{"compound": "orthorhombic Rb2PdS", "space_group": "Cmcm", "method": "r2SCAN", "formation energy per atom [eV/atom]": -0.8}
{"compound": "Y3AlO6", "space_group": "Pnma", "method": "HSE06", "formation energy per atom [eV/atom]": -3.5}
{"compound": "tetragonal ScZrNi", "space_group": "P4/mbm", "method": "r2SCAN", "formation energy per atom [eV/atom]": -0.3}
{"compound": "Be7H4Te5", "space_group": "P3", "method": "r2SCAN+rVV10", "formation energy per atom [eV/atom]": -0.3}